Calculated properties

When F_O in amorphous In-Ga-Zn-O (In:Ga:Zn = 1:3:2) (on a threefold-coordinated O site with Ga (1.84, 1.85 Å) and Zn (1.99 Å) neighbors in the pristine host) is calculated with r²SCAN (remark: a learned potential made the glass; not checked against measurements; one site in one model), the reaction energy of filling the O vacancy (negative if favourable) (from ½F2, charge 0 when empty and +1 when filled, Fermi level at the conduction band minimum) is -4.08 eV and the reaction energy of filling the O vacancy (negative if favourable) (from ½F2, charge +2 when empty and +1 when filled, Fermi level at the conduction band minimum) is -4.37 eV. We ran HSE06 on F_O in amorphous In-Ga-Zn-O (In:Ga:Zn = 1:4:1) (threefold O site in the pristine host, with Ga at 1.82 Å, Zn at 1.96 Å and In at 2.08 Å) (remark: a learned potential made the glass; not checked against measurements; one site in one model) and found that its reaction energy of filling the O vacancy (negative if favourable) (from ½F2, charge 0 when empty and +1 when filled, Fermi level at the conduction band minimum) is -3.72 eV and its reaction energy of filling the O vacancy (negative if favourable) (from ½F2, charge +2 when empty and +1 when filled, Fermi level at the conduction band minimum) is -5.43 eV. We ran HSE06 on the F_O defect in amorphous Ga2O3 (at the oxygen site whose three bonds to gallium measured 1.82, 1.84 and 1.89 Å before defect formation) (remark: a learned potential made the glass; not checked against measurements; one site in one model) and found that its reaction energy of filling the O vacancy (negative if favourable) (from ½F2, charge 0 when empty and +1 when filled, Fermi level at the conduction band minimum) is -3.40 eV and its reaction energy of filling the O vacancy (negative if favourable) (from ½F2, charge +2 when empty and +1 when filled, Fermi level at the conduction band minimum) is -4.69 eV. We ran HSE06 (relaxed in HSE06) on N_O in amorphous In-Ga-Zn-O (In:Ga:Zn = 1:2:1) (on a threefold-coordinated O site with Zn (1.87, 1.91 Å) and In (1.99 Å) neighbors in the pristine host) (remark: a learned potential made the glass; not checked against measurements, and a related check on crystals missed; one site in one model) and found that its reaction energy of filling the O vacancy (negative if favourable) (from ½N2, charge 0 when empty and -1 when filled, Fermi level at the conduction band minimum) is 0.40 eV and its reaction energy of filling the O vacancy (negative if favourable) (from ½N2, charge +2 when empty and -1 when filled, Fermi level at the conduction band minimum) is -0.79 eV. We ran DD-PBE0 on O-site N in amorphous Ga-Zn mixed oxide ([Ga]:[Zn] = 1:2) (O site originally coordinated by Ga (1.89 Å) and three Zn (1.96, 2.01 and 2.02 Å)) (remark: a learned potential made the glass; not checked against measurements, and a related check on crystals missed; one site in one model) and found that its reaction energy of filling the O vacancy (negative if favourable) (from ½N2, charge 0 when empty and -1 when filled, Fermi level at the conduction band minimum) is -0.36 eV and its reaction energy of filling the O vacancy (negative if favourable) (from ½N2, charge +2 when empty and -1 when filled, Fermi level at the conduction band minimum) is -1.89 eV. We ran DD-PBE0 on O-site F in amorphous In-Ga mixed oxide ([In]:[Ga] = 3:1) (O site originally coordinated by Ga (1.95 Å) and three In (2.14, 2.26 and 2.45 Å)) (remark: a learned potential made the glass; not checked against measurements; one site in one model) and found that its reaction energy of filling the O vacancy (negative if favourable) (from ½F2, charge 0 when empty and +1 when filled, Fermi level at the conduction band minimum) is -4.41 eV and its reaction energy of filling the O vacancy (negative if favourable) (from ½F2, charge +2 when empty and +1 when filled, Fermi level at the conduction band minimum) is -4.62 eV. We ran DD-PBE0 on Cl on O's site in amorphous In-Zn oxide (In:Zn = 1:2) (mean over sites) (remark: a learned potential made the glass; not checked against measurements; the sites that gave a value needn't be typical) and found that its reaction energy of filling the O vacancy (negative if favourable) (from ½Cl2, charge 0 when empty and +1 when filled, Fermi level at the conduction band minimum) is -1.38 eV and its reaction energy of filling the O vacancy (negative if favourable) (from ½Cl2, charge +2 when empty and +1 when filled, Fermi level at the conduction band minimum) is -1.94 eV. We ran HSE06 on O-site F in amorphous In-Zn mixed oxide ([In]:[Zn] = 5:1) (O site originally coordinated by Zn (1.93 Å) and two In (2.10 and 2.14 Å)) (remark: a learned potential made the glass; not checked against measurements; one site in one model) and found that its reaction energy of filling the O vacancy (negative if favourable) (from ½F2, charge 0 when empty and +1 when filled, Fermi level at the conduction band minimum) is -5.39 eV and its reaction energy of filling the O vacancy (negative if favourable) (from ½F2, charge +2 when empty and +1 when filled, Fermi level at the conduction band minimum) is -3.94 eV. We ran r²SCAN on substitutional F at the O site in amorphous InGaZnO4 quenched at 3 K/ps (at the oxygen site whose three bonds to gallium measured 1.89, 1.89 and 1.92 Å before defect formation) (remark: a learned potential made the glass; not checked against measurements; one site in one model; includes a lasting rearrangement of the glass) and found that its reaction energy of filling the O vacancy (negative if favourable) (from ½F2, charge 0 when empty and +1 when filled, Fermi level at the conduction band minimum) is -5.02 eV and its reaction energy of filling the O vacancy (negative if favourable) (from ½F2, charge +2 when empty and +1 when filled, Fermi level at the conduction band minimum) is -3.10 eV. We ran HSE06 (relaxed in HSE06) on O-site F in amorphous In-Zn mixed oxide ([In]:[Zn] = 1:1) (O site with initial bond lengths O–Zn = 1.93, 1.95, 2.18 Å and O–In = 2.05 Å) (remark: a learned potential made the glass; not checked against measurements; one site in one model) and found that its reaction energy of filling the O vacancy (negative if favourable) (from ½F2, charge 0 when empty and +1 when filled, Fermi level at the conduction band minimum) is -4.09 eV and its reaction energy of filling the O vacancy (negative if favourable) (from ½F2, charge +2 when empty and +1 when filled, Fermi level at the conduction band minimum) is -3.74 eV. We ran DD-PBE0 on the F_O defect in amorphous In2O3 (mean of the values at the individual sites) (remark: a learned potential made the glass; not checked against measurements; the sites that gave a value needn't be typical) and found that its reaction energy of filling the O vacancy (negative if favourable) (from ½F2, charge 0 when empty and +1 when filled, Fermi level at the conduction band minimum) is -4.48 eV and its reaction energy of filling the O vacancy (negative if favourable) (from ½F2, charge +2 when empty and +1 when filled, Fermi level at the conduction band minimum) is -4.18 eV. When O-site N in amorphous In-Ga mixed oxide ([In]:[Ga] = 1:1) (O site originally coordinated by Ga (2.02 Å) and three In (2.09, 2.17 and 2.33 Å)) is calculated with DD-PBE0 (remark: a learned potential made the glass; not checked against measurements, and a related check on crystals missed; one site in one model), the reaction energy of filling the O vacancy (negative if favourable) (from ½N2, charge 0 when empty and -1 when filled, Fermi level at the conduction band minimum) is -0.58 eV and the reaction energy of filling the O vacancy (negative if favourable) (from ½N2, charge +2 when empty and -1 when filled, Fermi level at the conduction band minimum) is -2.84 eV. When F_O in amorphous In-Ga-Zn-O (In:Ga:Zn = 4:2:3) (O site originally coordinated by Ga (1.85 Å) and two In (2.09 and 2.14 Å)) is calculated with HSE06 (relaxed in HSE06) (remark: a learned potential made the glass; not checked against measurements; one site in one model), the reaction energy of filling the O vacancy (negative if favourable) (from ½F2, charge 0 when empty and +1 when filled, Fermi level at the conduction band minimum) is -4.56 eV and the reaction energy of filling the O vacancy (negative if favourable) (from ½F2, charge +2 when empty and +1 when filled, Fermi level at the conduction band minimum) is -4.51 eV. We ran HSE06 on N_O in amorphous In-Ga-Zn-O (In:Ga:Zn = 2:1:3) (O site originally coordinated by Zn (1.89 Å) and two In (2.05 and 2.12 Å)) (remark: a learned potential made the glass; not checked against measurements, and a related check on crystals missed; one site in one model) and found that its reaction energy of filling the O vacancy (negative if favourable) (from ½N2, charge 0 when empty and -1 when filled, Fermi level at the conduction band minimum) is 1.50 eV and its reaction energy of filling the O vacancy (negative if favourable) (from ½N2, charge +2 when empty and -1 when filled, Fermi level at the conduction band minimum) is 1.84 eV. When O-site F in amorphous In-Zn mixed oxide ([In]:[Zn] = 2:1) (at the oxygen site whose three bonds to indium measured 2.09, 2.09 and 2.12 Å before defect formation) is calculated with HSE06 (relaxed in HSE06) (remark: a learned potential made the glass; not checked against measurements; one site in one model), the reaction energy of filling the O vacancy (negative if favourable) (from ½F2, charge 0 when empty and +1 when filled, Fermi level at the conduction band minimum) is -4.37 eV and the reaction energy of filling the O vacancy (negative if favourable) (from ½F2, charge +2 when empty and +1 when filled, Fermi level at the conduction band minimum) is -3.32 eV. We ran HISS on Cl on O's site in amorphous In-Ga-Zn oxide (In:Ga:Zn = 3:1:1) (at an O site originally bonded to Ga at 1.87 Å, In at 2.18 Å, In at 2.25 Å, In at 2.30 Å) (remark: a learned potential made the glass; not checked against measurements; one site in one model) and found that its reaction energy of filling the O vacancy (negative if favourable) (from ½Cl2, charge 0 when empty and +1 when filled, Fermi level at the conduction band minimum) is -0.97 eV and its reaction energy of filling the O vacancy (negative if favourable) (from ½Cl2, charge +2 when empty and +1 when filled, Fermi level at the conduction band minimum) is -2.01 eV. We ran r²SCAN on O-site F in amorphous Ga-Zn mixed oxide ([Ga]:[Zn] = 1:5) (at the oxygen site with four zinc nearest neighbours at 1.90, 1.95, 1.99 and 2.06 Å prior to defect formation) (remark: a learned potential made the glass; not checked against measurements; one site in one model) and found that its reaction energy of filling the O vacancy (negative if favourable) (from ½F2, charge 0 when empty and +1 when filled, Fermi level at the conduction band minimum) is -4.41 eV and its reaction energy of filling the O vacancy (negative if favourable) (from ½F2, charge +2 when empty and +1 when filled, Fermi level at the conduction band minimum) is -4.46 eV. When F_O in amorphous In-Ga-Zn-O (In:Ga:Zn = 10:1:1) (at the oxygen site with four indium nearest neighbours at 2.15, 2.15, 2.21 and 2.21 Å prior to defect formation) is calculated with HSE06 (remark: a learned potential made the glass; not checked against measurements; one site in one model), the reaction energy of filling the O vacancy (negative if favourable) (from ½F2, charge 0 when empty and +1 when filled, Fermi level at the conduction band minimum) is -4.56 eV and the reaction energy of filling the O vacancy (negative if favourable) (from ½F2, charge +2 when empty and +1 when filled, Fermi level at the conduction band minimum) is -4.86 eV. When F_O in amorphous In-Ga-Zn-O (In:Ga:Zn = 3:2:1) (O site, defect-free cell: d(O–Ga) = 1.88 Å, d(O–Zn) = 1.98 Å, d(O–In) = 2.36, 2.58 Å) is calculated with HISS (remark: a learned potential made the glass; not checked against measurements; one site in one model), the reaction energy of filling the O vacancy (negative if favourable) (from ½F2, charge 0 when empty and +1 when filled, Fermi level at the conduction band minimum) is -5.00 eV and the reaction energy of filling the O vacancy (negative if favourable) (from ½F2, charge +2 when empty and +1 when filled, Fermi level at the conduction band minimum) is -5.57 eV. When O-site N in amorphous In-Zn mixed oxide ([In]:[Zn] = 1:3) (site: O, original bond lengths: O–Zn 1.99 and 2.02 Å, O–In 2.13 and 2.30 Å) is calculated with HSE06 (remark: a learned potential made the glass; not checked against measurements, and a related check on crystals missed; one site in one model), the reaction energy of filling the O vacancy (negative if favourable) (from ½N2, charge 0 when empty and -1 when filled, Fermi level at the conduction band minimum) is 0.34 eV and the reaction energy of filling the O vacancy (negative if favourable) (from ½N2, charge +2 when empty and -1 when filled, Fermi level at the conduction band minimum) is 0.61 eV. When Cl on O's site in amorphous Ga-Zn oxide (Ga:Zn = 1:1) (at an O site originally bonded to Ga at 1.92 Å, Ga at 1.96 Å, Zn at 2.00 Å, Zn at 2.21 Å) is calculated with HSE06 (remark: a learned potential made the glass; not checked against measurements; one site in one model), the reaction energy of filling the O vacancy (negative if favourable) (from ½Cl2, charge 0 when empty and +1 when filled, Fermi level at the conduction band minimum) is -2.41 eV and the reaction energy of filling the O vacancy (negative if favourable) (from ½Cl2, charge +2 when empty and +1 when filled, Fermi level at the conduction band minimum) is -3.28 eV. We ran DD-PBE0 on N_O in amorphous In-Ga-Zn-O (In:Ga:Zn = 1:1:2) (on a threefold-coordinated O site with Ga (1.84, 1.88 Å) and Zn (1.97 Å) neighbors in the pristine host) (remark: a learned potential made the glass; not checked against measurements, and a related check on crystals missed; one site in one model) and found that its reaction energy of filling the O vacancy (negative if favourable) (from ½N2, charge 0 when empty and -1 when filled, Fermi level at the conduction band minimum) is -0.71 eV and its reaction energy of filling the O vacancy (negative if favourable) (from ½N2, charge +2 when empty and -1 when filled, Fermi level at the conduction band minimum) is -0.76 eV. We ran HISS on Cl_O in amorphous In-Ga-Zn-O (In:Ga:Zn = 1:1:4) (O site originally coordinated by Ga (1.82 Å) and two Zn (1.90 and 1.94 Å)) (remark: a learned potential made the glass; not checked against measurements; one site in one model) and found that its reaction energy of filling the O vacancy (negative if favourable) (from ½Cl2, charge 0 when empty and +1 when filled, Fermi level at the conduction band minimum) is -2.08 eV and its reaction energy of filling the O vacancy (negative if favourable) (from ½Cl2, charge +2 when empty and +1 when filled, Fermi level at the conduction band minimum) is -3.18 eV. When N on O's site in amorphous In-Ga oxide (In:Ga = 2:1) (at an O site originally bonded to Ga at 1.86 Å, Ga at 1.94 Å, In at 2.26 Å) is calculated with HSE06 (remark: a learned potential made the glass; not checked against measurements, and a related check on crystals missed; one site in one model), the reaction energy of filling the O vacancy (negative if favourable) (from ½N2, charge 0 when empty and -1 when filled, Fermi level at the conduction band minimum) is -0.39 eV and the reaction energy of filling the O vacancy (negative if favourable) (from ½N2, charge +2 when empty and -1 when filled, Fermi level at the conduction band minimum) is 1.22 eV.